Task: estimate the MACE-MPA-0 (machine-learned potential) result for potassium metagermanate (K2GeO3) (C2/c).
Answer: lowest Γ-point phonon frequency excluding acoustic modes (imaginary reported as negative) -79.96 cm-1

Q: What does DFT-HSE06 give for Ca2ZrTiO4S2 (I4mm)?
A: The computed direct band gap is 3.579 eV.

Q: What does rSCAN give for Ba2AlTaO6 (P4/mmm) (remark: doubtful)?
A: The effective mass of electrons is 0.45 mₑ.

Task: estimate the DFT-PBEsol result for NbTi (Cmmm).
Answer: density of states within about 0.2 eV of the Fermi energy 1.660 states/eV per atom and mean Fermi velocity ⟨vF⟩ 3.704 10⁵ m/s

Task: estimate the DFT-PBE result for BaPbTi2O6 (P4/mmm).
Answer: heat of formation -2.71 eV atom⁻¹

Q: What does DFT-r2SCAN give for a nanosheet of germanium diselenide (GeSe2) (strained +0.8% along both in-plane axes)?
A: The electron affinity is 5.76 eV.

Task: estimate the DFT-HSE06 result for InGa2AlAs4 (Cm) (+1.5% uniaxial strain along [001]).
Answer: computed VBM–CBM gap 1.43 eV

Q: What does r2SCAN+D3(BJ) give for 2H-tungsten disulfide?
A: The lowest Γ-point phonon frequency excluding acoustic modes (imaginary reported as negative) is 25.79 cm-1.

Task: estimate the PET-OMat-S (machine-learned potential) result for pyrite platinum diphosphide (under biaxial strain of +1.5% in the (001) plane).
Answer: energy relative to the unstrained structure 8.676 meV per atom and mean in-plane stress σ∥ (positive = tensile) 5.699 GPa

Task: estimate the PBEsol+U result for CaBaTi2O6 (P4/mmm) (on the lattice of CaPbTi2O6).
Answer: effective mass of electrons 0.59 mₑ

Task: estimate the DFT-PBEsol result for cesium tellurium iodide (Cs2TeI6) (Fm-3m) (remark: without LO-TO splitting).
Answer: maximum zone-center phonon frequency (no LO-TO splitting) 162 cm-1

Task: estimate the DFT-PBEsol result for AuAg3 (Cmmm) (remark: doubtful: it includes the strain energy of another functional's geometry).
Answer: heat of formation -0.02 eV atom⁻¹

Q: What does PET-OMat-S (machine-learned potential) give for NiCuAl2 (P4/mmm) (uniaxially strained by +2% along [001]) (remark: without LO-TO splitting)?
A: The maximum zone-center phonon frequency (no LO-TO splitting) is 333 cm-1.

Q: What does GFN1-xTB (tight binding) give for CoNi4Si10 (Immm) ((100) biaxial strain, ε∥ = -3%, ε⊥ = 0)?
A: The energy relative to the unstrained structure is 20.68 meV per atom and the mean in-plane stress σ∥ (positive = tensile) is -8.388 GPa.

Q: What does DFT-PBEsol give for potassium hexahydridoplatinate (K2PtH6) (Fm-3m)?
A: The volume is 14.4 Å^3/atom.

Task: estimate the DFT-PBEsol result for pyrochlore La2Ti2O7 (Fd-3m) (-1% biaxial strain in the (001) plane).
Answer: lowest Γ-point phonon frequency excluding acoustic modes (imaginary reported as negative) -66.85 cm-1

Q: What does DFT-PBE give for InGaNAs (P3m1)?
A: The density of states within about 0.2 eV of the Fermi energy is 0.105 states/eV per atom.

Task: estimate the DFT (LDA) result for SnSi2 (I4/mmm).
Answer: density of states within about 0.2 eV of the Fermi energy 0.458 states/eV per atom

Task: estimate the DFT-PBEsol result for LuNiP (F-43m).
Answer: volumetric mass density 9.051 g/cc, mean nearest-neighbor separation 2.508 Å, lattice constant a 5.791 Å and average nearest-neighbor distance at the 4-coordinate P site 2.508 Å

Task: estimate the DFT-PBE result for ordered PbZr0.5Ti0.5O3 (Pmm2).
Answer: lattice constant a 4.035 Å, cell length b 7.987 Å, unit-cell edge length c 4.450 Å, volumetric mass density 7.521 g/cc and mean nearest-neighbor separation 2.044 Å

Q: What does TPSS give for cubic barium titanate (Pm-3m) (uniaxially strained by -1.2% along [110]) (remark: doubtful: the result may have an error that comes from the set-up or the analysis)?
A: The effective mass of electrons is 0.60 mₑ.
Experiment gives unstrained BaTiO3 (phase not stated) an electron mass of 10 m_e (smallest effective mass, slightly oxygen-deficient).

Q: What does DFT-PBE give for Ge3S2Te (P-3m1)?
A: The lowest Γ-point phonon frequency excluding acoustic modes (imaginary reported as negative) is -125.5 cm-1.

Task: estimate the DFT-PBE result for MgHg2S2Se (P3m1).
Answer: volumetric mass density 5.851 g/cc, mean nearest-neighbor separation 2.550 Å, lattice constant a 4.252 Å, unit-cell edge length c 10.30 Å and average nearest-neighbor distance at the 4-coordinate Hg site 2.614 Å

Task: estimate the SevenNet-0 (machine-learned potential) result for CdZnSnO4 (Pmma).
Answer: compression modulus 132 GPa

Task: estimate the DFT-PBEsol result for Ti2Si3C5 (P3m1) (uniaxially strained by +0.8% along [1-100]).
Answer: effective mass of electrons 0.80 mₑ

Q: What does DFT-PBEsol give for ordered Cd0.5Hg0.5S0.5Se0.5 (P3m1) (uniaxially strained by +1.6% along [0001])?
A: The lowest Γ-point phonon frequency excluding acoustic modes (imaginary reported as negative) is 27.98 cm-1.

Q: What does DFT-r2SCAN give for Na3LiAl4O8 (C2)?
A: The effective mass of electrons is 0.45 mₑ.

Q: What does rev-vdW-DF2 give for ordered Sn0.5Si0.5C (P-3m1)?
A: The volumetric mass density is 5.170 g/cc, the mean nearest-neighbor separation is 2.011 Å, the lattice constant a is 3.494 Å, the unit-cell edge length c is 10.38 Å and the average nearest-neighbor distance at the 3-coordinate Sn site is 2.018 Å.

Q: What does DFT-PBE give for ZnGa2 (P4/mmm) (on the lattice of CuGa2)?
A: The mean nearest-neighbor separation is 2.503 Å and the average nearest-neighbor distance at the 12-coordinate Zn site is 2.722 Å.

Task: estimate the DFT-PBEsol result for BaAl2ZrO6 (R32).
Answer: lattice constant a 5.334 Å, unit-cell edge length c 13.08 Å, volumetric mass density 5.850 g/cc, mean nearest-neighbor separation 1.990 Å, d_min(Ba–first shell) 2.482 Å and longest Ba bond length in the first coordination shell 2.852 Å

Task: estimate the DFT-PBEsol result for Sc3BSn (Pm-3m) (cell parameters taken from Sc3BPb).
Answer: mean nearest-neighbor separation 2.507 Å and average nearest-neighbor distance at the 12-coordinate Sn site 3.274 Å

Task: estimate the DFT-r2SCAN result for Sr2FeBiO6 (P4/mmm).
Answer: heat of formation -2.07 eV atom⁻¹